Relaxed structures from a DFT study of atomic Cl adsorbed on Si-terminated tetragonal WSi2(112) precovered with 12.1 Si per nm²

They can include metastable forms and reference structures, such as a clean host or a free molecule. Learned potentials proposed many of the starting structures, and made any amorphous part.

A slab (Si75W24), relaxed in rev-vdW-DF2 with the first 48 atoms held:
99
Lattice="12.8777 0 0 -3.2607 9.6582 0 0 0 25" pbc="T T F"
Si 3.079 3.092 6
Si 9.518 3.092 6
Si -0.154 6.311 6
Si 6.285 6.311 6
Si 3.051 9.531 6
Si 9.49 9.531 6
Si 5.51 2.3 6.67
Si 11.949 2.3 6.67
Si 2.276 5.519 6.67
Si 8.715 5.519 6.67
Si -0.957 8.739 6.67
Si 5.482 8.739 6.67
W 1.479 1.485 7.322
W 7.918 1.485 7.322
W 4.685 4.705 7.322
W 11.124 4.705 7.322
W 1.451 7.924 7.322
W 7.89 7.924 7.322
Si 3.887 0.671 7.973
Si 10.326 0.671 7.973
Si 0.654 3.89 7.973
Si 7.093 3.89 7.973
Si 3.86 7.109 7.973
Si 10.299 7.109 7.973
Si 3.085 3.098 8.643
Si 9.524 3.098 8.643
Si -0.148 6.317 8.643
Si 6.29 6.317 8.643
Si 3.057 9.537 8.643
Si 9.496 9.537 8.643
W 5.493 2.283 9.294
W 11.932 2.283 9.294
W 2.26 5.503 9.294
W 8.699 5.503 9.294
W -0.973 8.722 9.294
W 5.465 8.722 9.294
Si 1.462 1.468 9.946
Si 7.901 1.468 9.946
Si 4.668 4.688 9.946
Si 11.107 4.688 9.946
Si 1.435 7.907 9.946
Si 7.874 7.907 9.946
Si 3.893 0.676 10.616
Si 10.332 0.676 10.616
Si 0.66 3.896 10.616
Si 7.099 3.896 10.616
Si 3.866 7.115 10.616
Si 10.304 7.115 10.616
W 3.063 3.09 11.276
W 9.522 3.091 11.253
W -0.148 6.292 11.292
W 6.276 6.32 11.312
W 3.064 9.54 11.331
W 9.49 9.54 11.32
Si 11.951 2.301 11.886
Si 2.255 5.505 11.935
Si 8.709 5.493 11.947
Si -0.959 8.712 11.887
Si 5.449 8.746 11.916
Si 5.494 2.28 11.997
Si 4.685 4.702 12.518
Si 1.431 7.887 12.626
Si 7.889 7.949 12.601
Si 1.452 1.454 12.66
Si 7.914 1.523 12.652
Si 11.122 4.711 12.68
W 3.892 0.619 13.199
W 10.34 0.717 13.204
W 7.079 3.948 13.217
W 10.314 7.143 13.213
W 0.694 3.869 13.284
W 3.844 7.088 13.252
Si 3.161 3.066 13.795
Si 9.556 3.166 13.799
Si -0.17 6.315 13.91
Si 6.257 6.376 13.893
Si 2.977 9.502 13.937
Si 9.296 9.459 14.046
Si -1.189 8.938 14.444
Si 11.908 2.414 14.498
Si 5.579 8.769 14.453
Si 2.167 5.679 14.689
Si 8.5 6.074 14.676
Si 4.706 4.722 14.976
Si 6.354 2.48 15.206
Si 9.675 1.544 15.688
Si 4.108 1.799 15.676
Si 0.891 9.094 15.7
Si 8.335 3.714 15.797
Si -1.992 6.439 15.788
Si 3.01 7.855 15.841
Si 1.876 2.817 15.881
Si -0.307 4.558 15.871
Si 7.508 0.359 16.041
Si 0.582 0.755 16.163
Si 11.678 2.321 16.915
Si -1.187 8.524 16.893
Si 1.795 4.972 17.007
Si 8.847 5.76 16.978

A slab (Si75W24), relaxed in rev-vdW-DF2 with the first 48 atoms held:
99
Lattice="12.8777 0 0 -3.2607 9.6582 0 0 0 25" pbc="T T F"
Si 3.079 3.092 6
Si 9.518 3.092 6
Si -0.154 6.311 6
Si 6.285 6.311 6
Si 3.051 9.531 6
Si 9.49 9.531 6
Si 5.51 2.3 6.67
Si 11.949 2.3 6.67
Si 2.276 5.519 6.67
Si 8.715 5.519 6.67
Si -0.957 8.739 6.67
Si 5.482 8.739 6.67
W 1.479 1.485 7.322
W 7.918 1.485 7.322
W 4.685 4.705 7.322
W 11.124 4.705 7.322
W 1.451 7.924 7.322
W 7.89 7.924 7.322
Si 3.887 0.671 7.973
Si 10.326 0.671 7.973
Si 0.654 3.89 7.973
Si 7.093 3.89 7.973
Si 3.86 7.109 7.973
Si 10.299 7.109 7.973
Si 3.085 3.098 8.643
Si 9.524 3.098 8.643
Si -0.148 6.317 8.643
Si 6.29 6.317 8.643
Si 3.057 9.537 8.643
Si 9.496 9.537 8.643
W 5.493 2.283 9.294
W 11.932 2.283 9.294
W 2.26 5.503 9.294
W 8.699 5.503 9.294
W -0.973 8.722 9.294
W 5.465 8.722 9.294
Si 1.462 1.468 9.946
Si 7.901 1.468 9.946
Si 4.668 4.688 9.946
Si 11.107 4.688 9.946
Si 1.435 7.907 9.946
Si 7.874 7.907 9.946
Si 3.893 0.676 10.616
Si 10.332 0.676 10.616
Si 0.66 3.896 10.616
Si 7.099 3.896 10.616
Si 3.866 7.115 10.616
Si 10.304 7.115 10.616
W 3.086 3.092 11.283
W 9.514 3.089 11.321
W -0.157 6.303 11.32
W 6.284 6.312 11.3
W 3.051 9.529 11.314
W 9.491 9.539 11.288
Si 5.477 2.291 11.943
Si 11.963 2.273 11.921
Si 2.285 5.496 11.904
Si 8.692 5.512 11.925
Si -0.993 8.736 11.931
Si 5.48 8.726 11.919
Si 1.492 1.479 12.638
Si 4.678 4.69 12.647
Si 11.126 4.688 12.565
Si 7.889 7.941 12.635
Si 7.892 1.459 12.662
Si 1.44 7.919 12.66
W 3.889 0.656 13.227
W 10.351 0.717 13.245
W 0.709 3.896 13.187
W 3.865 7.13 13.232
W 10.3 7.109 13.207
W 7.102 3.891 13.268
Si 9.4 3.005 13.919
Si 3.092 3.119 13.887
Si -0.199 6.219 13.942
Si 6.236 6.366 13.879
Si 3.005 9.456 13.914
Si 9.504 9.553 13.886
Si 5.814 2.045 14.633
Si 11.799 2.6 14.617
Si 8.747 5.531 14.558
Si 2.133 5.715 14.565
Si -0.647 8.5 14.624
Si 5.401 8.947 14.577
Si 10.906 4.933 15.288
Si 3.164 1.337 15.605
Si 6.233 4.652 15.603
Si 9.56 7.814 15.641
Si 10.955 0.096 15.739
Si 1.212 3.286 15.69
Si 4.354 6.531 15.722
Si 7.279 6.779 16.137
Si 0.884 0.619 16.151
Si 3.986 3.878 16.151
Si 2.231 5.258 16.945
Si 5.805 8.497 16.928
Si 5.073 1.935 16.962
Si 12.091 2.074 16.979
Si -1.341 8.311 16.968

A slab (Si75W24), relaxed in rev-vdW-DF2 with the first 48 atoms held:
99
Lattice="12.8777 0 0 -3.2607 9.6582 0 0 0 25" pbc="T T F"
Si 3.079 3.092 6
Si 9.518 3.092 6
Si -0.154 6.311 6
Si 6.285 6.311 6
Si 3.051 9.531 6
Si 9.49 9.531 6
Si 5.51 2.3 6.67
Si 11.949 2.3 6.67
Si 2.276 5.519 6.67
Si 8.715 5.519 6.67
Si -0.957 8.739 6.67
Si 5.482 8.739 6.67
W 1.479 1.485 7.322
W 7.918 1.485 7.322
W 4.685 4.705 7.322
W 11.124 4.705 7.322
W 1.451 7.924 7.322
W 7.89 7.924 7.322
Si 3.887 0.671 7.973
Si 10.326 0.671 7.973
Si 0.654 3.89 7.973
Si 7.093 3.89 7.973
Si 3.86 7.109 7.973
Si 10.299 7.109 7.973
Si 3.085 3.098 8.643
Si 9.524 3.098 8.643
Si -0.148 6.317 8.643
Si 6.29 6.317 8.643
Si 3.057 9.537 8.643
Si 9.496 9.537 8.643
W 5.493 2.283 9.294
W 11.932 2.283 9.294
W 2.26 5.503 9.294
W 8.699 5.503 9.294
W -0.973 8.722 9.294
W 5.465 8.722 9.294
Si 1.462 1.468 9.946
Si 7.901 1.468 9.946
Si 4.668 4.688 9.946
Si 11.107 4.688 9.946
Si 1.435 7.907 9.946
Si 7.874 7.907 9.946
Si 3.893 0.676 10.616
Si 10.332 0.676 10.616
Si 0.66 3.896 10.616
Si 7.099 3.896 10.616
Si 3.866 7.115 10.616
Si 10.304 7.115 10.616
W 3.076 3.097 11.287
W 9.529 3.081 11.308
W -0.155 6.32 11.307
W 6.277 6.321 11.307
W 3.048 9.524 11.305
W 9.492 9.533 11.289
Si 5.496 2.298 11.903
Si 11.947 2.266 11.939
Si 2.266 5.497 11.937
Si 8.687 5.53 11.911
Si 5.478 8.702 11.944
Si -0.985 8.752 11.913
Si 7.916 1.467 12.542
Si 1.471 1.494 12.641
Si 4.689 4.724 12.644
Si 11.109 4.71 12.642
Si 1.435 7.915 12.665
Si 7.861 7.912 12.671
W 3.908 0.721 13.231
W 10.321 0.672 13.222
W 0.645 3.907 13.222
W 7.132 3.881 13.151
W 3.853 7.139 13.245
W 10.314 7.127 13.215
Si 3.071 3.128 13.859
Si 9.485 3.098 13.895
Si -0.25 6.238 13.904
Si 2.955 9.534 13.901
Si 9.517 9.51 13.88
Si 6.375 6.193 13.977
Si -0.645 8.555 14.549
Si 5.424 2.567 14.596
Si 11.719 2.614 14.632
Si 8.872 5.427 14.598
Si 2.051 5.826 14.646
Si 5.294 8.928 14.65
Si 7.769 1.755 15.157
Si 1.357 3.167 15.6
Si 4.588 6.339 15.619
Si 7.768 9.57 15.612
Si 3.25 1.164 15.709
Si 9.878 7.658 15.725
Si 0.657 0.789 16.097
Si 7.094 7.242 16.192
Si 3.883 4.145 16.359
Si -1.081 8.809 16.94
Si 11.617 1.866 16.972
Si 5.08 2.192 16.971
Si 1.801 5.085 16.969
Si 8.85 5.849 16.968
Si 5.089 8.254 16.999

A slab (ClSi75W24), relaxed in rev-vdW-DF2 with the first 48 atoms held:
100
Lattice="12.8777 0 0 -3.2607 9.6582 0 0 0 25" pbc="T T F"
Si 3.079 3.092 6
Si 9.518 3.092 6
Si -0.154 6.311 6
Si 6.285 6.311 6
Si 3.051 9.531 6
Si 9.49 9.531 6
Si 5.51 2.3 6.67
Si 11.949 2.3 6.67
Si 2.276 5.519 6.67
Si 8.715 5.519 6.67
Si -0.957 8.739 6.67
Si 5.482 8.739 6.67
W 1.479 1.485 7.322
W 7.918 1.485 7.322
W 4.685 4.705 7.322
W 11.124 4.705 7.322
W 1.451 7.924 7.322
W 7.89 7.924 7.322
Si 3.887 0.671 7.973
Si 10.326 0.671 7.973
Si 0.654 3.89 7.973
Si 7.093 3.89 7.973
Si 3.86 7.109 7.973
Si 10.299 7.109 7.973
Si 3.085 3.098 8.643
Si 9.524 3.098 8.643
Si -0.148 6.317 8.643
Si 6.29 6.317 8.643
Si 3.057 9.537 8.643
Si 9.496 9.537 8.643
W 5.493 2.283 9.294
W 11.932 2.283 9.294
W 2.26 5.503 9.294
W 8.699 5.503 9.294
W -0.973 8.722 9.294
W 5.465 8.722 9.294
Si 1.462 1.468 9.946
Si 7.901 1.468 9.946
Si 4.668 4.688 9.946
Si 11.107 4.688 9.946
Si 1.435 7.907 9.946
Si 7.874 7.907 9.946
Si 3.893 0.676 10.616
Si 10.332 0.676 10.616
Si 0.66 3.896 10.616
Si 7.099 3.896 10.616
Si 3.866 7.115 10.616
Si 10.304 7.115 10.616
W 3.081 3.095 11.294
W 9.522 3.091 11.303
W -0.151 6.315 11.31
W 6.292 6.316 11.284
W 3.048 9.536 11.306
W 9.483 9.526 11.257
Si 5.486 2.306 11.92
Si 11.95 2.275 11.911
Si 2.28 5.498 11.922
Si 8.693 5.521 11.925
Si -0.983 8.744 11.913
Si 5.484 8.715 11.921
Si 4.693 4.709 12.636
Si 7.905 7.939 12.645
Si 1.456 1.468 12.718
Si 7.912 1.473 12.661
Si 11.112 4.691 12.677
Si 1.434 7.917 12.667
W 3.906 0.688 13.24
W 10.316 0.686 13.221
W 0.668 3.912 13.232
W 7.114 3.898 13.208
W 3.878 7.128 13.209
W 10.309 7.107 13.221
Si 6.328 6.342 13.848
Si 9.566 9.6 13.82
Si 9.48 3.026 13.903
Si 3.106 3.144 13.87
Si -0.23 6.275 13.911
Si 2.987 9.455 13.893
Si 5.876 2.095 14.582
Si 11.842 2.532 14.589
Si 9.032 5.31 14.615
Si 2.053 5.89 14.588
Si -0.764 8.658 14.603
Si 5.312 9.023 14.615
Si 11.183 0.072 15.572
Si 6.454 4.557 15.605
Si 4.544 6.454 15.602
Si 9.632 7.936 15.571
Si 3.381 1.395 15.662
Si 1.318 3.391 15.672
Si 3.957 3.992 16.069
Si 7.223 7.225 16.078
Si 11.849 1.954 16.934
Si 8.346 5.313 16.947
Si 5.319 8.352 16.943
Si -1.362 8.557 16.932
Si 5.289 2.221 16.952
Si 2.164 5.292 16.959
Si 1.289 1.239 17.066
Cl 2.105 2.082 18.82

A slab (ClSi75W24), relaxed in rev-vdW-DF2 with the first 48 atoms held:
100
Lattice="12.8777 0 0 -3.2607 9.6582 0 0 0 25" pbc="T T F"
Si 3.079 3.092 6
Si 9.518 3.092 6
Si -0.154 6.311 6
Si 6.285 6.311 6
Si 3.051 9.531 6
Si 9.49 9.531 6
Si 5.51 2.3 6.67
Si 11.949 2.3 6.67
Si 2.276 5.519 6.67
Si 8.715 5.519 6.67
Si -0.957 8.739 6.67
Si 5.482 8.739 6.67
W 1.479 1.485 7.322
W 7.918 1.485 7.322
W 4.685 4.705 7.322
W 11.124 4.705 7.322
W 1.451 7.924 7.322
W 7.89 7.924 7.322
Si 3.887 0.671 7.973
Si 10.326 0.671 7.973
Si 0.654 3.89 7.973
Si 7.093 3.89 7.973
Si 3.86 7.109 7.973
Si 10.299 7.109 7.973
Si 3.085 3.098 8.643
Si 9.524 3.098 8.643
Si -0.148 6.317 8.643
Si 6.29 6.317 8.643
Si 3.057 9.537 8.643
Si 9.496 9.537 8.643
W 5.493 2.283 9.294
W 11.932 2.283 9.294
W 2.26 5.503 9.294
W 8.699 5.503 9.294
W -0.973 8.722 9.294
W 5.465 8.722 9.294
Si 1.462 1.468 9.946
Si 7.901 1.468 9.946
Si 4.668 4.688 9.946
Si 11.107 4.688 9.946
Si 1.435 7.907 9.946
Si 7.874 7.907 9.946
Si 3.893 0.676 10.616
Si 10.332 0.676 10.616
Si 0.66 3.896 10.616
Si 7.099 3.896 10.616
Si 3.866 7.115 10.616
Si 10.304 7.115 10.616
W 3.085 3.099 11.288
W 9.518 3.089 11.301
W -0.162 6.313 11.313
W 6.28 6.312 11.296
W 3.051 9.529 11.314
W 9.491 9.531 11.287
Si 5.48 2.3 11.925
Si 11.954 2.276 11.919
Si 2.276 5.497 11.917
Si 8.694 5.513 11.909
Si -0.988 8.739 11.926
Si 5.482 8.711 11.894
Si 1.487 1.49 12.631
Si 7.905 1.474 12.637
Si 4.686 4.714 12.646
Si 11.098 4.695 12.69
Si 1.436 7.904 12.669
Si 7.881 7.917 12.67
W 3.904 0.684 13.211
W 10.338 0.697 13.217
W 0.678 3.906 13.214
W 7.101 3.891 13.22
W 3.858 7.121 13.235
W 10.308 7.12 13.261
Si 9.424 3.044 13.907
Si 3.069 3.136 13.864
Si -0.222 6.242 13.904
Si 6.369 6.342 13.906
Si 2.994 9.435 13.916
Si 9.492 9.55 13.88
Si 5.382 8.96 14.459
Si 5.825 2.031 14.608
Si 11.689 2.688 14.556
Si 8.781 5.528 14.599
Si 2.104 5.779 14.605
Si -0.614 8.547 14.591
Si 3.241 1.358 15.595
Si 6.201 4.471 15.574
Si 11.009 0.218 15.699
Si 1.14 3.264 15.664
Si 4.608 6.451 15.658
Si 9.709 7.857 15.713
Si 0.783 0.752 16.056
Si 3.884 3.889 16.132
Si 6.085 8.222 16.651
Si 8.284 4.452 16.792
Si 7.907 6.729 16.822
Si 11.963 2.19 16.942
Si 2.085 5.171 16.95
Si -1.197 8.629 16.948
Si 5.131 2.031 16.971
Cl 5.171 9.022 18.345

A slab (Si75W24), relaxed in rev-vdW-DF2 with the first 48 atoms held:
99
Lattice="12.8777 0 0 -3.2607 9.6582 0 0 0 25" pbc="T T F"
Si 3.079 3.092 6
Si 9.518 3.092 6
Si -0.154 6.311 6
Si 6.285 6.311 6
Si 3.051 9.531 6
Si 9.49 9.531 6
Si 5.51 2.3 6.67
Si 11.949 2.3 6.67
Si 2.276 5.519 6.67
Si 8.715 5.519 6.67
Si -0.957 8.739 6.67
Si 5.482 8.739 6.67
W 1.479 1.485 7.322
W 7.918 1.485 7.322
W 4.685 4.705 7.322
W 11.124 4.705 7.322
W 1.451 7.924 7.322
W 7.89 7.924 7.322
Si 3.887 0.671 7.973
Si 10.326 0.671 7.973
Si 0.654 3.89 7.973
Si 7.093 3.89 7.973
Si 3.86 7.109 7.973
Si 10.299 7.109 7.973
Si 3.085 3.098 8.643
Si 9.524 3.098 8.643
Si -0.148 6.317 8.643
Si 6.29 6.317 8.643
Si 3.057 9.537 8.643
Si 9.496 9.537 8.643
W 5.493 2.283 9.294
W 11.932 2.283 9.294
W 2.26 5.503 9.294
W 8.699 5.503 9.294
W -0.973 8.722 9.294
W 5.465 8.722 9.294
Si 1.462 1.468 9.946
Si 7.901 1.468 9.946
Si 4.668 4.688 9.946
Si 11.107 4.688 9.946
Si 1.435 7.907 9.946
Si 7.874 7.907 9.946
Si 3.893 0.676 10.616
Si 10.332 0.676 10.616
Si 0.66 3.896 10.616
Si 7.099 3.896 10.616
Si 3.866 7.115 10.616
Si 10.304 7.115 10.616
W 3.08 3.095 11.287
W 9.52 3.091 11.307
W -0.152 6.311 11.307
W 6.286 6.315 11.287
W 3.054 9.53 11.307
W 9.492 9.535 11.287
Si 5.478 2.296 11.933
Si 11.956 2.278 11.909
Si 2.284 5.497 11.909
Si 8.683 5.516 11.933
Si -0.989 8.735 11.933
Si 5.489 8.716 11.909
Si 1.487 1.483 12.645
Si 4.693 4.702 12.645
Si 7.899 7.922 12.645
Si 7.903 1.471 12.663
Si 11.108 4.691 12.663
Si 1.437 7.911 12.663
W 3.895 0.669 13.227
W 10.348 0.694 13.221
W 0.676 3.914 13.221
W 7.101 3.887 13.227
W 3.882 7.133 13.221
W 10.306 7.107 13.226
Si 9.457 3.014 13.896
Si 3.09 3.152 13.878
Si -0.215 6.234 13.896
Si 6.294 6.372 13.877
Si 2.991 9.453 13.897
Si 9.499 9.591 13.877
Si 5.803 2.079 14.627
Si 11.793 2.581 14.568
Si 9.01 5.299 14.626
Si 2.121 5.801 14.568
Si -0.662 8.517 14.626
Si 5.324 9.021 14.569
Si 3.143 1.391 15.588
Si 6.351 4.612 15.588
Si 9.558 7.831 15.587
Si 10.886 0.128 15.704
Si 1.219 3.349 15.703
Si 4.422 6.569 15.704
Si 0.824 0.681 16.122
Si 4.034 3.9 16.124
Si 7.237 7.121 16.12
Si 12.021 2.136 16.94
Si 2.353 5.358 16.939
Si 5.558 8.579 16.94
Si 5.061 1.937 16.961
Si 8.267 5.162 16.962
Si -1.405 8.379 16.962
